formula & space group & case & theory & result \\
\hline
Mo4ReS9Te & Cm & - & r2SCAN meta-GGA & electronic DOS in a window of about ±0.4 eV centered on the Fermi energy 0.401 states/eV per atom; electron spin polarization in an energy window around EF 7.24 %; highest spin magnetic moment among all atomic sites 0.402 μB \\
Sc6PTe3Se2 & C2/m & neutral Te antisite on the Se site, 36-atom supercell & HSE06 hybrid DFT & electronic DOS in a window of about ±0.4 eV centered on the Fermi energy 0.352 states/eV per atom \\